1. FeB-type ZrGe: HSE06 hybrid DFT computed Eg 0.00 eV; vs lab value: band gap 0 eV (metallic, no gap)
2. HfGeO4(100) slab [P-42_1m], 6.9 Å thick film: DFT-LDA (remark: doubtful: it includes the strain energy of another functional's geometry) surface energy 1.50 J/m2
3. ordered Sn0.25Ge0.75S0.5Te0.125Se0.375 [Cm]: PET-OMat-S (machine-learned potential) G_Hill 18.30 GPa, Hill Young's modulus EH 46.25 GPa, max. Γ phonon freq. (computed cell) 257.8 cm^-1, excess enthalpy over a mechanical mixture of R3m SnGe3S2Se2 and R3m SnGe3S2Te2 2.707 meV atom⁻¹, VRH Poisson's ratio 0.264, longitudinal sound velocity vl (polycrystalline) 3.383 km s⁻¹
4. Al5As3Se3 [Pm], neutral Al vacancy (next to 4 As), 33-atom cell: r2SCAN meta-GGA mean radial displacement of the defect's first coordination shell (positive outward) -0.075 Å, maximum host-atom displacement 0.128 Å
5. WMn2Si [P4/mmm], substitutional aluminum impurity at the silicon site, substituted fraction x = 1/8: DFT (PBEsol) substitutional energy 0.39 eV
6. Ru3CoAl4(100) slab [I4/mmm], 10.4 Å thick film: HSE06 hybrid DFT vacuum work function 4.83 eV
7. ScPd6Sn2(10-10) slab [P-62m], 12.9 Å thick film: DFT (PBEsol) surface energy 1.32 J/m2
8. TaSe2 [P-6m2], As substituting for Se (site 3 of 4), 1 in 24: r2SCAN+D3(BJ) density of states N(E) averaged over approximately EF ± 0.4 eV 0.640 states/eV per atom
9. VP2O7 [P2_1], substitutional niobium impurity at the vanadium site, substituted fraction x = 1/4: r2SCAN meta-GGA unit-cell edge length a 4.851 Å, lattice constant b 8.016 Å, c 6.997 Å, average distance from the impurity site to the 6 nearest atoms 1.967 Å, relative variation of the volume per atom 4.039 %
10. L12 Ni3Al(311) slab, 5.3 Å thick film: HSE06 hybrid DFT (remark: doubtful) vacuum work function 4.31 eV
11. beta-PdCu, substitutional silicon impurity at the copper site, substituted fraction x = 1/16: r2SCAN meta-GGA unit-cell edge length a 2.977 Å, average distance from the impurity site to the 8 nearest atoms 2.495 Å, relative variation of the volume per atom -0.224 %
12. Bi2OS2 [Cmme], substitutional antimony impurity at the sulfur site (4-fold site), substituted fraction x = 1/12: DFT-LDA (remark: doubtful) total magnetic moment per cell 0.000 μB, max. atomic spin moment ms 0.000 μB